DFT results

| Compound | Symmetry | System | Method | Remark | Result |
|---|---|---|---|---|---|
| ScBiSe3 | P21/m | free carriers (electrons) | r2SCAN + SOC | The undoped crystal's own electrons and holes change the coefficient by 10 μV/K or more up to 10¹⁸ per cm³ at 600 K and up to 10¹⁹ at 900 K, and the second set's often at heavier doping and lower temperature too. Those values hang on the gap, and on giving electrons and holes the same relaxation time. r2SCAN usually makes a gap too narrow. HSE06 gives these bands a gap of 0.84 eV | maximum power factor per unit relaxation time (PF/τ) at room temperature 4.4 ×10¹⁰ W/(m K² s); maximum power factor per unit relaxation time (PF/τ) at 600 K 11 ×10¹⁰ W/(m K² s); maximum power factor per unit relaxation time (PF/τ) at 900 K 17 ×10¹⁰ W/(m K² s) |
| MnSiO3 | Pbcn | temp. 600 K | r2SCAN+U | - | upper cut-off frequency enclosing 50% of the integrated spectral thermal conductivity κ(ω) 165 cm^-1; upper cut-off frequency enclosing 90% of the integrated spectral thermal conductivity κ(ω) 685 cm^-1 |
| SnMgAg2S4 | I-4 | Mg 2p core level, reference: magnesium, in space group 194 | r2SCAN meta-GGA | - | EB measured from E_VBM 49.74 eV; core-level shift 0.24 eV; ΔBE (initial-state contribution) -1.09 eV; screening correction to the initial-state core-level shift 1.33 eV |
| InB3O6 | C2 | - | r2SCAN meta-GGA | - | ion-clamped dielectric constant 2.66; lattice contribution to the static dielectric constant 2.79; n 1.63; birefringence Δn 0.109; sub-gap reflectivity R 0.057; αe 10.2 Å³ per formula unit |
| CdBeTe2 | Pmc21 | - | r2SCAN+rVV10 and r2SCAN | - | main Raman peak position 135 cm^-1; percentage of the total Raman spectral area in the strongest line 38; scattering efficiency of the strongest Raman line 1100 ×10⁻⁹ per cm per sr; differential Raman cross section per unit volume summed over all lines 2900 ×10⁻⁹ per cm per sr; orientationally averaged clamped-ion permittivity 7.23 |
| Mg2SrO3 | Immm | - | r2SCAN meta-GGA | - | static k value 14 |
| Gd4Na5Si4O16F | I-4 | - | r2SCAN meta-GGA | - | Na c-axis RMS displacement at 298 K 0.163 Å; rms thermal displacement of Na atoms normal to the c axis at 298 K 0.114 Å; Gd c-axis RMS displacement at 298 K 0.072 Å; rms thermal displacement of Gd atoms normal to the c axis at 298 K 0.066 Å; Si c-axis RMS displacement at 298 K 0.063 Å; rms thermal displacement of Si atoms normal to the c axis at 298 K 0.070 Å |
| Ga5P3Se3 | Pmm2 | - | r2SCAN meta-GGA | - | frequency-pressure slope of the highest phonon mode 6.9 cm-1/GPa; mode Grüneisen parameter γ of the highest optical phonon 1.06; γ_min for phonon modes with ω ≥ 50 cm-1 -0.4; bulk modulus B 59 GPa |
| claudetite II (As2O3) | P21/c | - | r2SCAN+rVV10 and r2SCAN | - | electron Fröhlich coupling constant 2.22; polaron binding energy for electrons 137 meV; polaron effective mass m*p (electron) 1.6 mₑ; hole Fröhlich coupling constant 2.80; binding energy of the hole polaron 178 meV; m* (hole polaron) 3.0 mₑ |
| In2GeTe | I-42d | p-type carriers | r2SCAN + SOC | The undoped crystal's own electrons and holes change the coefficient by 10 μV/K or more up to 10¹⁸ per cm³ at 300 K, up to 10¹⁹ at 600 K and up to 10¹⁹ at 900 K, and the second set's often at heavier doping and lower temperature too. Those values, of which some even have their sign reversed, hang on the gap, and on giving electrons and holes the same relaxation time. r2SCAN usually makes a gap too narrow. HSE06 gives these bands a gap of 0.36 eV | S at carrier concentration 1e+18 cm⁻³ and T = 600 K -48 μV/K; S at carrier concentration 1e+19 cm⁻³ and T = 600 K 280 μV/K; S at carrier concentration 1e+20 cm⁻³ and T = 600 K 180 μV/K; S at carrier concentration 1e+21 cm⁻³ and T = 600 K 71 μV/K |
| SrO2 | I4/mmm | free carriers (electrons) | r2SCAN + SOC | - | S at carrier concentration 1e+18 cm⁻³ and T = 900 K -708 μV/K; S at carrier concentration 1e+19 cm⁻³ and T = 900 K -512 μV/K; S at carrier concentration 1e+20 cm⁻³ and T = 900 K -332 μV/K; S at carrier concentration 1e+21 cm⁻³ and T = 900 K -215 μV/K |
| NbOF3 | P212121 | - | r2SCAN meta-GGA | signs depend on the cell's orientation | piezoelectric stress constant (e14) 0.51 C m⁻²; piezoelectric stress constant (e25) 0.40 C m⁻²; piezoelectric stress constant (e36) 0.41 C m⁻² |
| RuAsO4 | I41md | - | PBEsol+U | - | highest infrared-active longitudinal optical mode frequency 813 cm^-1 |
| ullmannite-type IrSbSe | P213 | - | HSE06 + SOC | - | intrinsic carrier concentration at 900 K 4.6e+15 per cm³ |
| AlLaTe2 | Pm | p-type carriers | r2SCAN + SOC | The undoped crystal's own electrons and holes change the coefficient by 10 μV/K or more up to 10¹⁸ per cm³ at 600 K and up to 10¹⁹ at 900 K, and the second set's often at heavier doping and lower temperature too. Those values hang on the gap, and on giving electrons and holes the same relaxation time. r2SCAN usually makes a gap too narrow. HSE06 gives these bands a gap of 0.56 eV | S at carrier concentration 1e+18 cm⁻³ and T = 300 K 328 μV/K; S at carrier concentration 1e+19 cm⁻³ and T = 300 K 160 μV/K; S at carrier concentration 1e+20 cm⁻³ and T = 300 K 60 μV/K; S at carrier concentration 1e+21 cm⁻³ and T = 300 K 36 μV/K |
| TiOBr | Pmmn | temp. 600 K | r2SCAN+U+rVV10 | - | 50% quantile of the κL-weighted phonon frequency distribution for a 100 nm grain size 109 cm^-1; 90% quantile of the κL-weighted phonon frequency distribution for a 100 nm grain size 542 cm^-1 |